Computed values

Calculations on Ni₃La₇ in P6₃mc (cell and coordinates from the r²SCAN meta-GGA) with r2SCAN meta-GGA yield an areal ballistic conductance for transport normal to the (0001) plane of 0.283 ×10¹⁵ S/m², an areal ballistic conductance for transport normal to the (101̄0) plane of 0.215 ×10¹⁵ S/m², an areal ballistic conductance for transport normal to the (112̄0) plane of 0.218 ×10¹⁵ S/m² and an areal ballistic conductance for transport normal to the (101̄1) plane of 0.260 ×10¹⁵ S/m².